Simulation summary

Within DFT (r2SCAN), crystalline CdW on amorphous ZrO2 with 7 O/nm² between them (remark: a learned potential made the glass) is found to have a work function Φ of the detached electrode of 5.125 eV and an unrelaxed interfacial separation energy per unit area of 2.289 J/m2.